Calculated properties

According to DFT-r2SCAN, interstitial Cl in amorphous InGaZnO$_{4}$ (cooling rate of 270 × 10¹² K/s) (at a site where it rests at charge -1 as a chloride ion, with Cl bonded to Zn at 2.34 Å, In at 2.53 Å, Fermi level at the conduction band minimum, against ½Cl2) (remark: a learned potential made the glass; not checked against measurements; one site in one model) has a charged-state formation energy (q = -1) of -1.21 eV.
At the r2SCAN+rVV10//rev-vdW-DF2 level, RuCl on the (0001) surface of ruthenium precovered with 11.8 oxygen atoms per nm² (1.02 nm² cell) (remark: the same calculation in rev-vdW-DF2 missed its lab check on clean surfaces) shows an energy of formation from Ru(s), HCl(g) and H$_{2}$(g) of 0.90 eV and a change in E$_{ads}$ with respect to the pristine surface (positive = less strongly bound) of 1.28 eV.
At the RPBE//rev-vdW-DF2 level, Mo((CH3)3CN)2(N(CH3)2) adsorbed on Mo(321) (remark: the same calculation in rev-vdW-DF2 missed its lab check) shows a formation energy referenced to solid Mo and gas-phase CH$_{4}$, NH$_{3}$ and H$_{2}$ of 8.47 eV.
According to optB88-vdW//rev-vdW-DF2, COOH on CH$_{2}$CHCH$_{2}$/Rh(111) at a precoverage of 3.0 CH$_{2}$CHCH$_{2}$/nm² (1.01 nm² cell) (remark: the same calculation in rev-vdW-DF2 missed its lab check on clean surfaces) has a ΔE$_{f}$ (vs. H$_{2}$O(g), CH$_{4}$(g), H$_{2}$(g)) of 1.05 eV and a change in E$_{ads}$ with respect to the pristine surface (positive = less strongly bound) of -0.04 eV.